Relaxed structures from a DFT study of NiCl2 adsorbed on Ni-terminated δ-Ni2Si(100) (axes b < a < c) precovered with 22.9 Ni per nm²

They can include metastable forms and reference structures, such as a clean host or a free molecule. Learned potentials proposed many of the starting structures, and made any amorphous part.

A slab (Cl2Ni73Si24, net moment 11.5 μB), relaxed in rev-vdW-DF2 with the first 32 atoms held:
99
Lattice="10.2355 0 0 -0.551 10.2207 0 0 0 25" pbc="T T F"
Ni 0.311 1.679 6
Ni 7.85 4.234 6
Ni 5.154 6.789 6
Ni 2.457 9.344 6
Ni 4.737 0.949 6.646
Ni 2.041 3.504 6.646
Ni 9.58 6.059 6.646
Ni 6.883 8.614 6.646
Si 9.008 0.055 6.872
Si 6.311 2.61 6.872
Si 3.615 5.165 6.872
Si 0.918 7.72 6.872
Si 2.542 1.332 7.232
Si -0.155 3.887 7.232
Si 7.384 6.443 7.232
Si 4.687 8.998 7.232
Ni 8.507 2.226 7.459
Ni 5.81 4.782 7.459
Ni 3.114 7.337 7.459
Ni 0.417 9.892 7.459
Ni 6.777 0.401 8.104
Ni 4.081 2.956 8.104
Ni 1.384 5.511 8.104
Ni 8.923 8.067 8.104
Ni 0.762 2.154 8.508
Ni 8.3 4.709 8.508
Ni 5.604 7.264 8.508
Ni 2.907 9.819 8.508
Ni 9.268 0.329 9.154
Ni 6.571 2.884 9.154
Ni 3.874 5.439 9.154
Ni 1.178 7.994 9.154
Si 4.979 1.203 9.357
Si 2.289 3.759 9.352
Si 9.828 6.321 9.356
Si 7.125 8.876 9.352
Si 8.766 2.505 9.726
Si 6.075 5.055 9.727
Si 3.373 7.604 9.749
Si 0.67 10.165 9.749
Ni 2.786 1.589 10.026
Ni 0.097 4.152 10.001
Ni 7.635 6.708 10.001
Ni 4.931 9.255 10.026
Ni 7.228 0.881 10.548
Ni 4.535 3.432 10.549
Ni 1.827 5.981 10.556
Ni 9.368 8.534 10.556
Ni 0.308 1.721 10.988
Ni 7.862 4.246 10.991
Ni 5.195 6.788 10.988
Ni 2.475 9.363 10.986
Ni 4.726 0.936 11.634
Ni 2.048 3.489 11.63
Ni 9.571 6.05 11.635
Ni 6.868 8.62 11.63
Si 9.001 0.064 11.858
Si 6.317 2.616 11.851
Si 3.624 5.158 11.86
Si 0.916 7.717 11.897
Ni 3.144 7.355 12.34
Ni 0.434 9.924 12.339
Si 2.591 1.377 12.44
Si -0.099 3.922 12.366
Si 7.417 6.499 12.366
Si 4.73 9.049 12.439
Ni 8.535 2.261 12.462
Ni 5.844 4.811 12.461
Ni 6.855 0.514 12.967
Ni 4.19 3.04 12.968
Ni 1.453 5.607 12.983
Ni 9.016 8.14 12.983
Ni 0.6 1.981 13.501
Ni 8.171 4.571 13.457
Ni 5.44 7.093 13.501
Ni 2.724 9.626 13.498
Ni 9.181 0.29 14.076
Ni 6.522 2.831 14.064
Ni 3.842 5.35 14.078
Ni 1.104 7.916 14.15
Ni 4.906 1.126 14.275
Ni 2.252 3.669 14.265
Ni 7.037 8.833 14.264
Ni 9.763 6.252 14.461
Ni 0.08 4.058 14.681
Ni 7.542 6.686 14.681
Ni 4.847 9.18 14.749
Ni 2.716 1.5 14.75
Ni 3.315 7.519 14.783
Ni 0.588 10.102 14.783
Ni 8.71 2.447 14.994
Ni 6.021 4.995 14.994
Ni 1.746 5.796 15.301
Ni 9.188 8.442 15.301
Ni 7.034 0.706 15.351
Ni 4.373 3.228 15.352
Ni 8.317 4.726 15.804
Cl 8.106 1.727 16.99
Cl 5.356 4.338 16.991

A slab (Cl2Ni73Si24, net moment 11.3 μB), relaxed in rev-vdW-DF2 with the first 32 atoms held:
99
Lattice="10.2355 0 0 -0.551 10.2207 0 0 0 25" pbc="T T F"
Ni 0.311 1.679 6
Ni 7.85 4.234 6
Ni 5.154 6.789 6
Ni 2.457 9.344 6
Ni 4.737 0.949 6.646
Ni 2.041 3.504 6.646
Ni 9.58 6.059 6.646
Ni 6.883 8.614 6.646
Si 9.008 0.055 6.872
Si 6.311 2.61 6.872
Si 3.615 5.165 6.872
Si 0.918 7.72 6.872
Si 2.542 1.332 7.232
Si -0.155 3.887 7.232
Si 7.384 6.443 7.232
Si 4.687 8.998 7.232
Ni 8.507 2.226 7.459
Ni 5.81 4.782 7.459
Ni 3.114 7.337 7.459
Ni 0.417 9.892 7.459
Ni 6.777 0.401 8.104
Ni 4.081 2.956 8.104
Ni 1.384 5.511 8.104
Ni 8.923 8.067 8.104
Ni 0.762 2.154 8.508
Ni 8.3 4.709 8.508
Ni 5.604 7.264 8.508
Ni 2.907 9.819 8.508
Ni 9.268 0.329 9.154
Ni 6.571 2.884 9.154
Ni 3.874 5.439 9.154
Ni 1.178 7.994 9.154
Si 9.821 6.32 9.35
Si 4.985 1.205 9.352
Si 2.29 3.766 9.357
Si 7.125 8.869 9.353
Si 8.773 2.501 9.72
Si 3.367 7.611 9.749
Si 0.674 10.173 9.729
Si 6.071 5.047 9.751
Ni 2.792 1.597 10.002
Ni 0.095 4.151 10.004
Ni 7.628 6.699 10.025
Ni 4.932 9.256 10.023
Ni 7.233 0.882 10.549
Ni 9.371 8.548 10.547
Ni 4.527 3.423 10.558
Ni 1.828 5.977 10.552
Ni 0.31 1.69 10.998
Ni 7.892 4.22 10.992
Ni 5.173 6.811 10.983
Ni 2.456 9.388 10.986
Ni 4.744 0.933 11.63
Ni 2.031 3.491 11.636
Ni 9.562 6.061 11.626
Ni 6.87 8.603 11.628
Si 0.909 7.729 11.85
Si 9.014 0.063 11.863
Si 6.325 2.602 11.882
Si 3.612 5.16 11.89
Ni 5.84 4.801 12.335
Ni 3.13 7.367 12.332
Si 2.595 1.365 12.366
Si -0.123 3.938 12.372
Si 7.425 6.495 12.434
Si 4.735 9.042 12.444
Ni 8.544 2.255 12.502
Ni 0.445 9.923 12.461
Ni 6.887 0.483 12.953
Ni 4.158 3.046 12.982
Ni 1.474 5.588 12.973
Ni 8.996 8.181 12.961
Ni 0.643 1.999 13.47
Ni 8.123 4.542 13.5
Ni 5.423 7.072 13.493
Ni 2.749 9.647 13.5
Ni 9.221 0.276 14.089
Ni 6.546 2.792 14.117
Ni 3.806 5.363 14.141
Ni 1.085 7.958 14.067
Ni 9.728 6.276 14.246
Ni 4.958 1.106 14.273
Ni 7.049 8.794 14.278
Ni 2.231 3.699 14.424
Ni 2.781 1.505 14.676
Ni 0.01 4.134 14.666
Ni 7.539 6.626 14.746
Ni 6.008 4.962 14.786
Ni 3.28 7.544 14.773
Ni 4.857 9.154 14.765
Ni 8.701 2.433 15
Ni 0.628 10.112 15.012
Ni 7.084 0.679 15.288
Ni 4.433 3.24 15.302
Ni 1.653 5.887 15.285
Ni 9.182 8.363 15.343
Ni 0.824 2.187 15.847
Cl 0.089 9.266 16.986
Cl 9.296 2.55 17.116

A slab (Cl2Ni73Si24, net moment 11.2 μB), relaxed in rev-vdW-DF2 with the first 32 atoms held:
99
Lattice="10.2355 0 0 -0.551 10.2207 0 0 0 25" pbc="T T F"
Ni 0.311 1.679 6
Ni 7.85 4.234 6
Ni 5.154 6.789 6
Ni 2.457 9.344 6
Ni 4.737 0.949 6.646
Ni 2.041 3.504 6.646
Ni 9.58 6.059 6.646
Ni 6.883 8.614 6.646
Si 9.008 0.055 6.872
Si 6.311 2.61 6.872
Si 3.615 5.165 6.872
Si 0.918 7.72 6.872
Si 2.542 1.332 7.232
Si -0.155 3.887 7.232
Si 7.384 6.443 7.232
Si 4.687 8.998 7.232
Ni 8.507 2.226 7.459
Ni 5.81 4.782 7.459
Ni 3.114 7.337 7.459
Ni 0.417 9.892 7.459
Ni 6.777 0.401 8.104
Ni 4.081 2.956 8.104
Ni 1.384 5.511 8.104
Ni 8.923 8.067 8.104
Ni 0.762 2.154 8.508
Ni 8.3 4.709 8.508
Ni 5.604 7.264 8.508
Ni 2.907 9.819 8.508
Ni 9.268 0.329 9.154
Ni 6.571 2.884 9.154
Ni 3.874 5.439 9.154
Ni 1.178 7.994 9.154
Si 4.979 1.215 9.371
Si 2.293 3.759 9.367
Si 9.808 6.319 9.371
Si 7.131 8.858 9.38
Si 8.774 2.492 9.72
Si 3.367 7.621 9.708
Si 6.07 5.056 9.758
Si 0.68 10.171 9.754
Ni 2.787 1.592 10.049
Ni 0.107 4.159 10.004
Ni 4.946 9.274 10.008
Ni 7.607 6.677 10.085
Ni 9.353 8.531 10.516
Ni 7.218 0.886 10.564
Ni 4.524 3.43 10.553
Ni 1.859 5.972 10.562
Ni 0.328 1.741 10.985
Ni 7.935 4.208 10.968
Ni 5.107 6.867 10.965
Ni 2.525 9.36 10.978
Ni 9.534 6.051 11.65
Ni 4.734 0.966 11.658
Ni 2.058 3.511 11.656
Ni 6.874 8.547 11.661
Si 9.007 0.049 11.84
Si 0.918 7.72 11.788
Si 6.333 2.63 11.906
Si 3.635 5.194 11.921
Ni 5.921 4.894 12.2
Ni 0.488 9.96 12.281
Ni 8.534 2.216 12.401
Si -0.114 3.92 12.386
Ni 3.098 7.375 12.445
Si 4.717 9.039 12.391
Si 2.632 1.441 12.498
Si 7.514 6.547 12.753
Ni 9.071 8.241 12.92
Ni 6.866 0.432 12.975
Ni 4.255 3.137 12.99
Ni 1.428 5.603 12.992
Ni 0.59 1.966 13.503
Ni 8.116 4.466 13.497
Ni 5.4 7.069 13.462
Ni 2.737 9.654 13.493
Ni 1.038 7.918 14.018
Ni 9.186 0.232 14.106
Ni 6.536 2.726 14.163
Ni 3.733 5.42 14.157
Ni 9.628 6.26 14.235
Ni 4.902 1.101 14.3
Ni 2.212 3.671 14.289
Ni 7.087 8.669 14.27
Ni 5.958 4.902 14.64
Ni 0.01 4.1 14.69
Ni 4.886 9.141 14.724
Ni 2.712 1.506 14.797
Ni 0.604 10.083 14.764
Ni 8.737 2.4 14.858
Ni 3.159 7.635 14.899
Ni 7.522 6.537 15.178
Ni 7.099 0.639 15.289
Ni 4.372 3.249 15.308
Ni 9.235 8.378 15.286
Ni 1.583 5.836 15.36
Ni 5.151 6.838 15.912
Cl 2.968 6.79 16.948
Cl 6.86 6.568 17.281

A slab (Cl2Ni73Si24, net moment 10.7 μB), relaxed in rev-vdW-DF2 with the first 32 atoms held:
99
Lattice="10.2355 0 0 -0.551 10.2207 0 0 0 25" pbc="T T F"
Ni 0.311 1.679 6
Ni 7.85 4.234 6
Ni 5.154 6.789 6
Ni 2.457 9.344 6
Ni 4.737 0.949 6.646
Ni 2.041 3.504 6.646
Ni 9.58 6.059 6.646
Ni 6.883 8.614 6.646
Si 9.008 0.055 6.872
Si 6.311 2.61 6.872
Si 3.615 5.165 6.872
Si 0.918 7.72 6.872
Si 2.542 1.332 7.232
Si -0.155 3.887 7.232
Si 7.384 6.443 7.232
Si 4.687 8.998 7.232
Ni 8.507 2.226 7.459
Ni 5.81 4.782 7.459
Ni 3.114 7.337 7.459
Ni 0.417 9.892 7.459
Ni 6.777 0.401 8.104
Ni 4.081 2.956 8.104
Ni 1.384 5.511 8.104
Ni 8.923 8.067 8.104
Ni 0.762 2.154 8.508
Ni 8.3 4.709 8.508
Ni 5.604 7.264 8.508
Ni 2.907 9.819 8.508
Ni 9.268 0.329 9.154
Ni 6.571 2.884 9.154
Ni 3.874 5.439 9.154
Ni 1.178 7.994 9.154
Si 4.975 1.2 9.353
Si 2.282 3.758 9.354
Si 9.815 6.324 9.375
Si 7.133 8.861 9.37
Si 8.766 2.503 9.734
Si 6.075 5.065 9.742
Si 3.376 7.605 9.736
Si 0.675 10.165 9.75
Ni 2.781 1.585 10.038
Ni 0.096 4.16 10.013
Ni 4.942 9.255 10.019
Ni 7.623 6.699 10.072
Ni 7.235 0.848 10.538
Ni 4.511 3.437 10.518
Ni 9.366 8.536 10.547
Ni 1.827 5.989 10.556
Ni 0.317 1.734 10.977
Ni 7.892 4.261 10.972
Ni 5.172 6.82 10.99
Ni 2.508 9.351 10.974
Ni 4.726 0.934 11.633
Ni 2.034 3.49 11.638
Si 6.31 2.617 11.744
Ni 9.553 6.066 11.662
Ni 6.885 8.595 11.66
Si 3.626 5.167 11.85
Si 9.015 0.071 11.884
Si 0.93 7.726 11.883
Ni 0.478 9.958 12.277
Ni 8.513 2.26 12.359
Si -0.113 3.935 12.404
Ni 5.874 4.838 12.367
Ni 3.146 7.353 12.37
Si 4.737 9.043 12.418
Si 2.614 1.408 12.49
Si 7.48 6.557 12.621
Ni 4.193 3.083 12.928
Ni 6.874 0.485 12.983
Ni 1.468 5.595 12.965
Ni 9.074 8.234 12.968
Ni 0.572 1.983 13.499
Ni 8.147 4.543 13.482
Ni 5.436 7.078 13.517
Ni 2.73 9.622 13.488
Ni 6.492 2.795 13.943
Ni 9.157 0.288 14.134
Ni 3.801 5.351 14.088
Ni 1.127 7.914 14.141
Ni 4.871 1.117 14.231
Ni 2.23 3.656 14.295
Ni 9.724 6.271 14.265
Ni 7.079 8.751 14.269
Ni 0.034 4.092 14.706
Ni 4.88 9.184 14.712
Ni 0.582 10.09 14.731
Ni 2.692 1.486 14.801
Ni 8.672 2.481 14.828
Ni 5.989 4.96 14.832
Ni 3.327 7.53 14.814
Ni 7.576 6.628 15.021
Ni 4.41 3.212 15.279
Ni 1.691 5.82 15.273
Ni 9.236 8.415 15.304
Ni 7.021 0.75 15.359
Ni 6.802 3.138 16.307
Cl 6.87 5.324 16.83
Cl 7.089 1.325 17.473

A slab (Cl2Ni73Si24, net moment 11.4 μB), relaxed in rev-vdW-DF2 with the first 32 atoms held:
99
Lattice="10.2355 0 0 -0.551 10.2207 0 0 0 25" pbc="T T F"
Ni 0.311 1.679 6
Ni 7.85 4.234 6
Ni 5.154 6.789 6
Ni 2.457 9.344 6
Ni 4.737 0.949 6.646
Ni 2.041 3.504 6.646
Ni 9.58 6.059 6.646
Ni 6.883 8.614 6.646
Si 9.008 0.055 6.872
Si 6.311 2.61 6.872
Si 3.615 5.165 6.872
Si 0.918 7.72 6.872
Si 2.542 1.332 7.232
Si -0.155 3.887 7.232
Si 7.384 6.443 7.232
Si 4.687 8.998 7.232
Ni 8.507 2.226 7.459
Ni 5.81 4.782 7.459
Ni 3.114 7.337 7.459
Ni 0.417 9.892 7.459
Ni 6.777 0.401 8.104
Ni 4.081 2.956 8.104
Ni 1.384 5.511 8.104
Ni 8.923 8.067 8.104
Ni 0.762 2.154 8.508
Ni 8.3 4.709 8.508
Ni 5.604 7.264 8.508
Ni 2.907 9.819 8.508
Ni 9.268 0.329 9.154
Ni 6.571 2.884 9.154
Ni 3.874 5.439 9.154
Ni 1.178 7.994 9.154
Si 4.987 1.203 9.357
Si 2.282 3.77 9.371
Si 9.828 6.312 9.356
Si 7.121 8.873 9.355
Si 6.07 5.052 9.735
Si 0.682 10.172 9.702
Si 8.771 2.497 9.756
Si 3.364 7.611 9.761
Ni 2.799 1.603 10.005
Ni 0.088 4.142 10.046
Ni 7.637 6.71 10.011
Ni 4.921 9.248 10.042
Ni 7.22 0.867 10.536
Ni 4.523 3.435 10.555
Ni 1.822 5.98 10.553
Ni 9.395 8.546 10.551
Ni 0.367 1.656 10.987
Ni 7.868 4.276 10.974
Ni 5.198 6.795 10.977
Ni 2.421 9.405 10.992
Ni 4.739 0.92 11.633
Ni 9.574 6.061 11.632
Ni 6.86 8.603 11.628
Ni 2.017 3.502 11.653
Si 9.027 0.058 11.847
Si 6.317 2.608 11.864
Si 3.609 5.165 11.9
Si 0.914 7.74 11.913
Ni 8.562 2.278 12.318
Ni 3.164 7.398 12.269
Si 2.577 1.36 12.377
Ni 5.827 4.791 12.362
Si 7.417 6.48 12.421
Si -0.086 3.986 12.485
Si 4.764 9.069 12.509
Ni 0.437 9.918 12.54
Ni 6.92 0.518 12.943
Ni 8.97 8.176 12.945
Ni 4.156 3.018 12.961
Ni 1.515 5.671 13.002
Ni 0.578 1.986 13.482
Ni 8.109 4.513 13.489
Ni 5.403 7.05 13.494
Ni 2.735 9.611 13.511
Ni 9.196 0.231 14.101
Ni 6.519 2.774 14.118
Ni 4.944 1.061 14.25
Ni 3.805 5.321 14.152
Ni 9.705 6.276 14.204
Ni 1.05 7.962 14.161
Ni 2.186 3.671 14.266
Ni 6.993 8.778 14.266
Ni 2.763 1.489 14.673
Ni 7.514 6.606 14.742
Ni 3.23 7.474 14.734
Ni 8.707 2.383 14.83
Ni -0.056 4.133 14.787
Ni 6 4.938 14.814
Ni 4.806 9.107 14.831
Ni 0.567 10.116 15.039
Ni 7.076 0.679 15.284
Ni 4.397 3.216 15.269
Ni 9.145 8.358 15.281
Ni 1.635 5.815 15.396
Ni 0.778 2.226 15.941
Cl 0.785 4.348 16.968
Cl 1.104 0.411 17.16

A slab (Cl2Ni73Si24, net moment 11.3 μB), relaxed in rev-vdW-DF2 with the first 32 atoms held:
99
Lattice="10.2355 0 0 -0.551 10.2207 0 0 0 25" pbc="T T F"
Ni 0.311 1.679 6
Ni 7.85 4.234 6
Ni 5.154 6.789 6
Ni 2.457 9.344 6
Ni 4.737 0.949 6.646
Ni 2.041 3.504 6.646
Ni 9.58 6.059 6.646
Ni 6.883 8.614 6.646
Si 9.008 0.055 6.872
Si 6.311 2.61 6.872
Si 3.615 5.165 6.872
Si 0.918 7.72 6.872
Si 2.542 1.332 7.232
Si -0.155 3.887 7.232
Si 7.384 6.443 7.232
Si 4.687 8.998 7.232
Ni 8.507 2.226 7.459
Ni 5.81 4.782 7.459
Ni 3.114 7.337 7.459
Ni 0.417 9.892 7.459
Ni 6.777 0.401 8.104
Ni 4.081 2.956 8.104
Ni 1.384 5.511 8.104
Ni 8.923 8.067 8.104
Ni 0.762 2.154 8.508
Ni 8.3 4.709 8.508
Ni 5.604 7.264 8.508
Ni 2.907 9.819 8.508
Ni 9.268 0.329 9.154
Ni 6.571 2.884 9.154
Ni 3.874 5.439 9.154
Ni 1.178 7.994 9.154
Si 4.98 1.204 9.358
Si 2.283 3.759 9.354
Si 9.822 6.315 9.355
Si 7.124 8.87 9.356
Si 8.765 2.5 9.735
Si 6.071 5.055 9.735
Si 3.372 7.609 9.745
Si 0.676 10.164 9.745
Ni 2.79 1.592 10.02
Ni 0.091 4.147 10.019
Ni 7.63 6.703 10.02
Ni 4.934 9.258 10.022
Ni 1.822 5.984 10.545
Ni 9.371 8.529 10.546
Ni 7.215 0.882 10.555
Ni 4.538 3.42 10.553
Ni 0.331 1.713 10.982
Ni 7.864 4.249 10.984
Ni 5.187 6.811 10.983
Ni 2.482 9.371 10.989
Ni 4.737 0.946 11.646
Ni 2.04 3.493 11.636
Ni 9.566 6.046 11.637
Ni 6.872 8.613 11.64
Si 9.009 0.059 11.817
Si 3.62 5.166 11.816
Si 6.316 2.616 11.872
Si 0.917 7.718 11.875
Ni 0.444 9.923 12.349
Si 2.599 1.382 12.422
Ni 8.545 2.253 12.401
Si -0.095 3.936 12.421
Ni 5.835 4.823 12.407
Si 7.43 6.507 12.426
Ni 3.145 7.365 12.351
Si 4.736 9.057 12.427
Ni 6.881 0.502 12.995
Ni 4.175 3.063 12.991
Ni 1.458 5.613 12.962
Ni 9.021 8.148 12.964
Ni 0.615 1.992 13.493
Ni 8.162 4.566 13.454
Ni 5.453 7.108 13.496
Ni 2.747 9.65 13.503
Ni 9.224 0.226 14.037
Ni 3.776 5.39 14.035
Ni 6.532 2.847 14.073
Ni 1.123 7.934 14.123
Ni 4.931 1.153 14.307
Ni 2.206 3.702 14.303
Ni 7.074 8.79 14.312
Ni 9.764 6.254 14.376
Ni 2.737 1.54 14.73
Ni 4.887 9.206 14.734
Ni 8.77 2.353 14.85
Ni 0.018 4.086 14.77
Ni 7.574 6.622 14.78
Ni 3.332 7.56 14.801
Ni 0.628 10.118 14.8
Ni 5.92 5.052 14.869
Ni 1.716 5.843 15.29
Ni 9.238 8.415 15.291
Ni 7.079 0.717 15.37
Ni 4.368 3.271 15.367
Ni 7.992 4.376 15.843
Cl 8.118 2.039 16.933
Cl 5.551 4.395 16.943
